| Crystal | Symmetry | Functional | Result | expt. |
|---|---|---|---|---|
| chromium trifluoride | P63/mmc, no. 194 | PBE | density 2.88 g/cm³; energy above competing phases 72 meV/atom; cohesive energy 4.47 eV/atom | CrF3 (R-3c): density = 3.8 g/cm³ (288 to 298 K), cohesive energy = 4.35 eV per atom (heats of formation) |
| Gd2MoRu3 | P63/mmc, no. 194 | r2SCAN | density 10.81 g/cm³; energy above competing phases -4 meV/atom; cohesive energy 5.64 eV/atom; states at Fermi level 0.74 per eV per atom | - |